Simulation summary

At the rev-vdW-DF2 level, the reaction Ta(CH3)3Cl2* + Si* → Ta(CH3)3Cl* + SiCl* on Si-terminated TaSi2(10-12) precovered with 11.8 Si per nm² (surface cell area 1.53 nm²) (remark: the saddle has no imaginary mode on a rigid slab; the barrier may be too low, as DFT didn't follow the whole path; DFT didn't follow the whole path) shows a stretched Ta-Cl bond length in the TS geometry (bond breaking) of 2.90 Å, a Cl-Si bond length in the transition state (forming bond) of 2.26 Å, a q_Bader(ads) at the TS of -0.02 e and a zero-point energy correction to the forward activation energy of -0.02 eV.